Simulation summary

Formula; System; Theory; Remark; V_O filling energy per ½F2 (charge 0 vacant, +1 occupied, ε_F at the CBM, negative if energy is released) [eV]; V_O filling energy per ½F2 (charge +2 vacant, +1 occupied, ε_F at the CBM, negative if energy is released) [eV]
fluorine substituting for oxygen in amorphous InGaZnO4 with a low density of 4.75 g/cm³; at an O site originally bonded to Ga at 1.83 Å, In at 2.10 Å, In at 2.21 Å; HSE06 (relaxed in HSE06); "a learned potential made the glass; not checked against measurements; one site in one model"; -3.55; -5.15